compound & symmetry & system & functional & remark & result \\
\hline
AgMnO$_{2}$(100) slab & #12 & 10.7 Å thick layer & TM & not the ground state & CBM depth below vacuum 4.16 eV \\
TiV$_{2}$(10$\bar{1}$0) slab & #194 & 8.7 Å thick layer & SOGGA & - & workfunction 3.99 eV \\
Sr$_{2}$InSn(110) slab & #225 & 8.5 Å thick layer & vdW-DF-cx & - & workfunction 3.37 eV \\
CoCuAl & #216 & Cd dopant on a Cu site, on 1 of 16 sublattice sites & PBEsol+DMFT & - & largest local d moment surviving at long times in the paramagnet 0.718 μ_B; maximum equal-time d-shell moment 1.565 μ_B \\
TaRu$_{3}$(0001) slab & #166 & 15.4 Å thick layer & hybrid DFT (HSE06) & - & calculated bandgap energy 0.00 eV \\
NbSe$_{2}$IBr & #2 & atomically thin sheet, 2L & HSE12s & - & ionization energy 5.79 eV \\
Zr$_{3}$VMo$_{2}$Ge$_{4}$ & #38 & - & PET-OMat-S (machine-learned potential) & - & formation energy per atom -0.52 eV per atom \\
SrVAlS4 & P4/nbm & - & PET-OMat-S (machine-learned potential) & - & formation energy per atom -1.25 eV per atom \\
CdHg$_{4}$SSe$_{4}$(010) slab & #44 & 4.3 Å thick layer & DFT (r2SCAN) & - & surface formation energy 0.19 J m⁻² \\
K3Na3Bi2 & P3m1 & (11-20) surface, 8.4 Å film & hybrid DFT (HSE06) & - & CBM depth below vacuum 2.58 eV \\
Zr$_{2}$TiIr$_{2}$In$_{3}$(010) slab & #38 & 12.9 Å thick layer & DFT (PBEsol) & - & mean density of states in a window of roughly ±0.2 eV centred on E$_{F}$ 0.609 states/eV per atom \\
Sc$_{3}$BiTe$_{2}$ & - & (001)-cut slab, film thickness ~12 Å, plane indexed on the ordered lattice & DFT (PBEsol) & - & workfunction 3.36 eV \\